Calculated properties

TaSi2 (P6222), Ge migration by the vacancy mechanism, on Si's site, paired with a vacancy of Si by optB86b-vdW on r²SCAN geometries (remark: not checked against measurements) → vacancy–solute binding energy, positive for attraction 0.18 eV
fluorinated α-Al₂O₃(0001) with 10.2×10¹⁴ F/cm², reaction Al* + TMEDA(g) → Al(TMEDA)* (TMEDA = tetramethylethylenediamine) at a top Al atom (originally bonded to 3 F and 3 O), 1.37 nm² supercell with the surface rebuilt by RPBE//r²SCAN+rVV10 (remark: not checked against measurements; the starting site has a lower form; the surface has many rebuilt forms, and lower ones may exist) → energy change on ligand uptake -0.14 eV
α-quartz SiO₂ (P3₂21), F_O, charge +1, atom: Si with 3 O at 1.57 to 1.58 Å and 1 F at 1.77 Å, 1.8 Å from the defect by r²SCAN ΔSCF (remark: such values missed their lab check; the frozen core may make Si's shifts 10 to 20% too large) → ΔBE(Si 2p) vs. defect-free bulk 2.21 eV, initial-state contribution to the Si 2p core-level shift relative to the perfect crystal 2.17 eV, ΔE_B(Si 2p) due to final-state effects (vs. the pristine host) 0.04 eV
bixbyite In₂O₃, Ca_In, In(C2) site, q = -1, without phonon-carrier scattering, n_def = 1e20 cm⁻³ by r²SCAN + T-matrix and Boltzmann transport (remark: this method missed its lab check on dopants that give free carriers; the defect's scattering is probably a little low) → 300 K lattice thermal conductivity with phonon MFPs boundary-limited to 20 nm 3.66 W/(m K), 300 K lattice thermal conductivity with phonon MFPs boundary-limited to 100 nm 6.13 W/(m K), 300 K lattice thermal conductivity with phonon MFPs boundary-limited to 1000 nm 10.3 W/(m K)
polar o-phase of Hf₀.₅Zr₀.₅O₂ (Pca2₁), one Hf₁₆Zr₁₆O₆₄ quasi-random supercell as a single-domain (011) film, equibiaxial strain of +2%, Voigt axes set with 1 on the long axis and 3 on the polarization vector counted from the fluorite structure by DFT-PBEsol (remark: not checked against measurements) → d33,f along the film normal -3.00 pm/V
fcc Cu, Sb_Cu by DFT-PBEsol (remark: this method missed its lab check) → isotropic elastic dipole (positive for lattice expansion) 11.6 eV
Ru(acac)3* → Ru(acac)2* + acac* on H-precovered Ru(0001) (7.5 H/nm²), 1.59 nm² cell, acac: acetylacetonate by harmonic transition-state theory on RPBE//rev-vdW-DF2 (remark: DFT didn't follow the whole path; may be too fast, as any rise to the separated fragments isn't counted; the reactant is unbound in this method, so this means little) → log10 k_f(200 °C) in s⁻¹ 10.2, log10 k_f(300 °C) in s⁻¹ 10.6, log10 k_f(400 °C) in s⁻¹ 11.0
InGaZnO₄ (amorphous, low density, 5.24 g/cm³), O atom (bonded to 2 Ga and 2 Zn; 3.72 Å from the defect) at interstitial H (charge +1; as a hydroxyl; nearest metals Ga at 2.4 Å, Zn at 2.4 Å, In at 3.1 Å, Ga at 3.3 Å and Ga at 3.3 Å) by LAK on r²SCAN geometries (remark: such values missed their lab check; a learned potential made the glass) → ¹⁷O quadrupolar coupling constant C_Q 3.40 MHz